With r2SCAN+rVV10, we obtain for Pt3Sn(111) on OsB2(210) (ruthenium diboride structure) a work of separation of 3.18 J/m², a work of adhesion (at most twice the metal's surface energy) of 3.18 J/m² and a spacing of 1.30 Å.
Calculations on P3_221 SiO2(10-10) on top of Fm-3m Pt(111) with r2SCAN+rVV10 (remark: an idealized interface; this method failed its lab check) yield an inverse interface capacitance with frozen ions of -3.4 m²/F and an added equivalent oxide thickness with frozen ions of -1.2 Å.
Calculations on NiAl on top of InGaAs2(110) with r2SCAN with HSE06 band edges (remark: this method failed a lab check: a barrier's change between two contacts on one III–V crystal; this method failed a lab check: a barrier's change between two nitrides or other such compounds on Si or Ge) yield an electron barrier of -0.12 eV and a hole barrier of 0.64 eV.
Calculations on P-3m1 La2O3(01-11) (distorted by relaxation) on top of Pm-3m FeCo(110) with r2SCAN+rVV10 (remark: this method missed its lab check) yield an electronic permittivity of the film along the normal of 4.50.
With DFT (r2SCAN), we obtain for amorphous MgO/InSb (remark: a learned potential made the glass; this method failed its lab check) an insulator density of 2.906 g/cm³ and an insulator's optical permittivity of 2.899.
Calculations on an AlSn/amorphous HfO2 stack with DFT (r2SCAN) (remark: a learned potential made the glass) yield a work function of the parted electrode of 4.161 eV and a unrelaxed work of separation of 1.381 J/m².
Calculations on a largely disordered Sc3Ru/amorphous HfO2 stack, with 7 interfacial O atoms per nm² with DFT (r2SCAN) (remark: a learned potential made the glass) yield a work function of the parted electrode of 3.251 eV.
With r2SCAN+rVV10, we obtain for P2_1/c TaON(100) on top of R-3 ZnPtF6(01-12) a work of separation of 1.15 J/m², a shortest distance across of 2.01 Å and an interface dipole of -1.09 eV.
Calculations on Pnma PdSi(101) on top of Pnma Sb2Se3(101) with r2SCAN+rVV10 yield a shortest distance across of 2.32 Å and an interface dipole of -0.11 eV.
Calculations on ZrSSe on ZrSe2 with r2SCAN+rVV10 yield a binding energy of 13.85 meV/Å², a spacing of 3.401 Å and an interface dipole of 0.001 eV.
With r2SCAN+rVV10, we obtain for Fm-3m ThSe(100) on top of Pm-3m SrTiO3(100) a shortest distance across of 2.24 Å and an interface dipole of -1.39 eV.
Calculations on the Cd0.75Mg0.25Se/Zn0.375Mg0.625Se0.375Te0.625 interface, strained to ZnTe (110) with HSE06+SOC yield an electron barrier from the first layer into the second of 0.953 eV, a hole barrier from the first layer into the second of -0.411 eV, a calculated first layer's gap of 1.836 eV and a calculated second layer's gap of 2.378 eV.
With HSE06+SOC, we obtain for In0.1875Al0.8125As0.0625Sb0.9375/Al0.6875Ga0.3125Sb on In0.125Al0.875Sb(110) an electron barrier from the first layer into the second of -0.163 eV, a hole barrier from the first layer into the second of -0.110 eV, a calculated first layer's gap of 1.486 eV and a calculated second layer's gap of 1.214 eV.
With r2SCAN+rVV10, we obtain for I4_1md TaAs(101) on top of P2_1/m Y2S3(10-1) a shortest distance across of 2.47 Å and an interface dipole of 0.23 eV.
Calculations on the PbSn0.25Ti0.75O3/KTaO3 interface, strained to KTaO3 (001) with a dielectric-dependent hybrid+SOC yield a hole barrier from the first layer into the second of 0.939 eV, a calculated first layer's gap of 2.584 eV and a calculated second layer's gap of 3.775 eV.
Calculations on corundum-type In2O3(01−12) with a Cu(111) overlayer with r2SCAN+rVV10 (remark: this method failed a lab check: a work of adhesion's change between two substrates) yield a work of separation of 1.67 J/m², a work of adhesion (at most twice the metal's surface energy) of 1.67 J/m² and a contact angle of 96 degrees.
With r2SCAN+rVV10, we obtain for Pm-3m TiRu(110) on top of P6_3/mmc MoTe2(0001) (remark: this method failed a lab check: work of separation) a work of separation of 1.62 J/m².
With r2SCAN with HSE06 band edges, we obtain for a crystalline Cr3Hf/amorphous ZrO2 stack, with 4.5 interfacial O atoms per nm² (remark: a learned potential made the glass; doubtful) a hole barrier of 4.175 eV.
With r2SCAN with HSE06 band edges, we obtain for WP2 on top of Si(001) (remark: this method failed its lab check) an electron barrier of 0.34 eV and a hole barrier of 0.78 eV.
Calculations on F-43m GaSb(100) with a P-4m2 InGaSb2(001) [zincblende (100)] overlayer, fit 2 with r2SCAN+rVV10 with HSE06 band edges (remark: not checked against measurements) yield a valence offset (film less substrate) of 0.08 eV and a conduction offset (film less substrate) of -0.42 eV.
With dielectric-dependent PBE0, we obtain for amorphous Ti0.8Sc0.2O1.9/InAs (remark: a learned potential made the glass; this method failed its lab check) a calculated insulator gap of 4.771 eV.
With r2SCAN+rVV10 with HSE06 band edges, we obtain for monolayer BiOCl on ZrTe2 (remark: this method failed a lab check: a barrier's change between two contacts, against spectra) a hole barrier of 3.17 eV.
Calculations on platinum contact on GaAs, Pt(001)/GaAs(001), with tellurium on the arsenic site at the interface (0.78×10¹⁴ per cm²) with DFT (r2SCAN) (remark: the reference site may not be converged; an idealized interface; this method failed its lab check on Si and Ge) yield a segregation energy (from the interior of GaAs) of -0.84 eV.
Calculations on Ta3Zr on amorphous ZrO2 with r2SCAN with HSE06 band edges (remark: a learned potential made the glass; doubtful) yield a hole barrier of 4.053 eV.
Calculations on F as an interstitial at the interface of Ti(0001) on 4H-SiC(0001) (3.05×10¹⁴ per cm²) with DFT (r2SCAN) (remark: the contact is strongly strained; a lone dopant may differ; an idealized interface; this method failed its lab check on Si and Ge) yield an energy relative to the main interface site (as an interstitial, in the interior of 4H-SiC) of 6.15 eV, an energy relative to the main interface site (as an interstitial, in the interface) of 0.00 eV and an energy relative to the main interface site (as an interstitial, in the interior of Ti) of 0.16 eV.
With r2SCAN+rVV10, we obtain for R-3m BaGeF6(10-10) on top of I4/mmm SrO2(001) a work of separation of 0.34 J/m², a shortest distance across of 2.54 Å and an interface dipole of 0.49 eV.
Calculations on Pnma YScO3(001) with a P4_2/mnm SnO2(100) overlayer with r2SCAN+rVV10 with HSE06 band edges yield a valence offset (film less substrate) of 0.14 eV and a conduction offset (film less substrate) of -3.31 eV.
Calculations on Fm-3m NiSi2(111) on top of Fm-3m Rh2P(111) with r2SCAN+rVV10 yield a work of separation of 2.93 J/m², a shortest distance across of 2.50 Å and a contact potential of 0.09 eV.
Calculations on Pnma BaI2(100) on I41/amd TiO2(112) with r2SCAN+rVV10 with HSE06 band edges yield a valence offset (film less substrate) of 2.01 eV and a conduction offset (film less substrate) of 2.32 eV.
Calculations on Fm-3m HfO2(110) on top of Imma SiB3(010) with r2SCAN+rVV10 yield a work of separation of 1.51 J/m², a shortest distance across of 1.74 Å and an interface dipole of -2.13 eV.
With r2SCAN+rVV10 with HSE06 band edges, we obtain for I-42d MgGeP2(001) with a F-43m BeSe(100) overlayer a valence offset (film less substrate) of -0.80 eV and a conduction offset (film less substrate) of 0.45 eV.
Calculations on a crystalline TiN/amorphous ZrO2 stack, with 4.5 interfacial O atoms per nm² with r2SCAN with HSE06 band edges (remark: a learned potential made the glass; doubtful) yield a hole barrier of 3.154 eV.